Simulation summary

When ordered In0.5Sc0.5N in I-42d, #122 is calculated with PBEsol, the static dielectric constant is 12.3. When Na3H2At in I4/mmm, #139 is calculated with r2SCAN, the static dielectric constant is 10.2.